## zinc-blende CdTe (F-43m), I on Te's site next to a vacancy of Cd, charge -1, atom: Cd with 3 Te at 2.81 to 2.82 Å and 1 I at 2.98 Å, 3.0 Å from the defect
PBEsol ΔSCF on r2SCAN geometries results
remark: such values missed their lab check, which had only other elements
ΔE_B(Cd 3d) relative to the perfect crystal: 0.00 eV